Formula, Case, Method, Remark, Core-level F 1s binding-energy shift (relative to the perfect crystal) [eV]
fluorite calcium difluoride, "fluorine divacancy, charge 0, atom: F with 4 Ca at 2.33 to 2.41 Å, 2.6 Å from the defect", PBEsol ΔSCF on r2SCAN geometries, "such values missed their lab check, which had only other elements; less sure, as charge may have moved towards the hole", -0.24